Cd on the vanadium site (Cd_V) in NiV2S4 [P-1, #2] (1 in 10) was studied in GGA-PBEsol, where its substitution energy equals 3.53 eV.